Simulation summary

formula, symmetry, method, result
CuO3Sr2, Immm, PBEsol+D3(BJ), density of states within about 0.4 eV of the Fermi level 0.126 states/eV per atom
BiSb3Sc6Te2, C2, DFT-r2SCAN, density of states within about 0.4 eV of the Fermi level 0.452 states/eV per atom; energy of mixing from Sc3Sb2Te and Sc3Bi2Te in the C2/c structure -0.097 meV/atom
Sn3Ge5C2, Imm2, optPBE-vdW, density of states within about 0.4 eV of the Fermi level 0.201 states/eV per atom
Ag4ScTi, P4/mmm, HISS, density of states within about 0.4 eV of the Fermi level 0.284 states/eV per atom; spin polarisation near the Fermi level -3.62 %; largest spin moment on one atom 1.052 μB